DFT results

| crystal | space group | theory | field gradient Vzz (S) [×10²¹ V/m²] | field gradient's asymmetry (S) | quadrupole coupling size (S) [MHz] | highest NQR line (S) [MHz] |
|---|---|---|---|---|---|---|
| monoclinic MgSn(SO4)2 | C2/m | r2SCAN meta-GGA | -0.95 | 0.79 | 1.60 | 0.877 |